r²SCAN+D3(BJ) run on C2N2O6S2 (C2/c), at p = 1.5 GPa finished: frequency of the lowest Γ-point optical mode (negative values denote imaginary frequencies) = 61.01 1/cm
MACE-MPA-0 (machine-learned potential) run on TaHf2C2 (R-3m) finished: frequency of the lowest Γ-point optical mode (negative values denote imaginary frequencies) = 93.06 1/cm
r2SCAN run on TiSSe, sheet, uniaxial strain of +4% in the sheet plane, transverse to the shortest primitive vector finished: frequency of the lowest Γ-point optical mode (negative values denote imaginary frequencies) = 37.27 1/cm
HSE06 run on HfCuSn (P6_3/mmc) finished: frequency of the lowest Γ-point optical mode (negative values denote imaginary frequencies) = -64.25 1/cm
MACE-MPA-0 (machine-learned potential) run on In4GaB2N7 (Imm2) finished: frequency of the lowest Γ-point optical mode (negative values denote imaginary frequencies) = -368.2 1/cm
rev-vdW-DF2 run on IrSnTe4 (P2/m) finished: frequency of the lowest Γ-point optical mode (negative values denote imaginary frequencies) = 65.39 1/cm
SG4 run on Rb4CdZnSn2 (C2/m) finished: frequency of the lowest Γ-point optical mode (negative values denote imaginary frequencies) = 38.93 1/cm
MACE-MPA-0 (machine-learned potential) run on ordered GeS0.2Te0.8 (R-3m) finished: frequency of the lowest Γ-point optical mode (negative values denote imaginary frequencies) = -91.41 1/cm
r2SCAN run on ordered Al0.5Ga0.5 (R-3m), (0001)-plane biaxial strain: -1.5%, cell clamped out of plane finished: frequency of the lowest Γ-point optical mode (negative values denote imaginary frequencies) = 105.8 1/cm
Stillinger-Weber (force field) run on Cd3Zn5S6Te2 (P3m1) finished: frequency of the lowest Γ-point optical mode (negative values denote imaginary frequencies) = 29.79 1/cm
optB88-vdW run on ZrPdAuPb (F-43m) finished: frequency of the lowest Γ-point optical mode (negative values denote imaginary frequencies) = 88.51 1/cm
HSE12s run on Hf4Si2CN (P-3m1) finished: frequency of the lowest Γ-point optical mode (negative values denote imaginary frequencies) = 67.70 1/cm
PET-OMat-S (machine-learned potential) run on RhPt5 (Cmmm) finished: frequency of the lowest Γ-point optical mode (negative values denote imaginary frequencies) = 94.06 1/cm
r2SCAN run on Y3AuIn5 (P-62m) finished: frequency of the lowest Γ-point optical mode (negative values denote imaginary frequencies) = 59.69 1/cm
MACE-MPA-0 (machine-learned potential) run on W3Ir (Pm-3n) finished: frequency of the lowest Γ-point optical mode (negative values denote imaginary frequencies) = -39.64 1/cm
PBEsol run on Bi2O2ClBr, sheet finished: frequency of the lowest Γ-point optical mode (negative values denote imaginary frequencies) = 67.74 1/cm
PET-OMAD-S (machine-learned potential) run on Cu2GeS2Te (Imm2) finished: frequency of the lowest Γ-point optical mode (negative values denote imaginary frequencies) = 63.66 1/cm
PBEsol run on SrAg2Se2 (C2/c) (remark: doubtful: it relaxed to a cell whose proportions differ from the given one's by over 8%) finished: frequency of the lowest Γ-point optical mode (negative values denote imaginary frequencies) = -25.99 1/cm
PBEsol run on La3CuTiS7 (P63) finished: frequency of the lowest Γ-point optical mode (negative values denote imaginary frequencies) = 54.60 1/cm, direction-averaged optical dielectric constant = 8.472, n∞ (orientational average) = 2.911
SevenNet-l3i5 (machine-learned potential) run on Y3Mn2In3 (P-62m) (remark: doubtful: it relaxed to a cell whose proportions differ from the given one's by over 8%) finished: frequency of the lowest Γ-point optical mode (negative values denote imaginary frequencies) = 77.01 1/cm
MACE-MPA-0 (machine-learned potential) run on Zr6Zn7 (R-3m) finished: frequency of the lowest Γ-point optical mode (negative values denote imaginary frequencies) = 67.01 1/cm
HSE06 run on Sc3SnO2 (P63/mmc) finished: frequency of the lowest Γ-point optical mode (negative values denote imaginary frequencies) = 54.88 1/cm
PBEsol run on CdLa5S8 (I-4) finished: frequency of the lowest Γ-point optical mode (negative values denote imaginary frequencies) = 34.65 1/cm
PET-OMat-S (machine-learned potential) run on WFeNi6 (P4/mmm) finished: frequency of the lowest Γ-point optical mode (negative values denote imaginary frequencies) = 138.0 1/cm
SevenNet-0+D3(BJ) (machine-learned potential) run on Sr2NiSeO6 (I4/m) (remark: not the ground state) finished: frequency of the lowest Γ-point optical mode (negative values denote imaginary frequencies) = 34.59 1/cm
PBEsol run on Pb2CdS2Se (Imm2) finished: frequency of the lowest Γ-point optical mode (negative values denote imaginary frequencies) = -56.71 1/cm
PET-MAD-S 1.6 (machine-learned potential) run on In4AlP3Sb2 (Imm2) finished: frequency of the lowest Γ-point optical mode (negative values denote imaginary frequencies) = 35.22 1/cm
PBEsol run on CaLaGa4 (F-43m) finished: frequency of the lowest Γ-point optical mode (negative values denote imaginary frequencies) = 97.37 1/cm
SevenNet-l3i5 (machine-learned potential) run on Sr4Sb2Se (I4/mmm) finished: frequency of the lowest Γ-point optical mode (negative values denote imaginary frequencies) = -26.86 1/cm
PET-MAD-S 1.6 (machine-learned potential) run on HgAl8 (I4/mmm) finished: frequency of the lowest Γ-point optical mode (negative values denote imaginary frequencies) = 74.51 1/cm
EAM (force field) run on Ag5Al7 (Amm2) (remark: doubtful: it relaxed to a cell whose proportions differ from the given one's by over 8%) finished: frequency of the lowest Γ-point optical mode (negative values denote imaginary frequencies) = 53.82 1/cm
Stillinger-Weber (force field) run on Cd2HgSe2Te (Cm) finished: frequency of the lowest Γ-point optical mode (negative values denote imaginary frequencies) = 63.22 1/cm